{"formula": "initially adsorbate-free Mo(110) slab with H added at an areal density of 7.2 nm⁻²", "case": "recoil ejection of H from the surface, outermost surface H, 3-fold coordinated to Mo, kicked straight out along the normal, lateral cell area 0.84 nm², 0 K", "xc": "r²SCAN molecular dynamics", "remark": "not checked against measurements", "estimated outward translational energy of the desorbed H atom after a recoil of 3.318 eV [eV]": 0.08, "estimated outward translational energy of the desorbed H atom after a recoil of 4.79 eV [eV]": 1.57}
{"formula": "H/Si(110) (initially one H atop each surface Si) with 1.6 × 10¹⁴ cm⁻² of added HF", "case": "recoil ejection of H from the surface, H bonded to 1 surface Si atom and 0.71 Å lower than the highest atom, initial velocity along the outward normal, 1.25 nm² supercell, T = 0 K", "xc": "r²SCAN molecular dynamics", "remark": "not checked against measurements", "estimated outward translational energy of the desorbed H atom after a recoil of 4.434 eV [eV]": 0.13, "estimated outward translational energy of the desorbed H atom after a recoil of 5.742 eV [eV]": 1.59}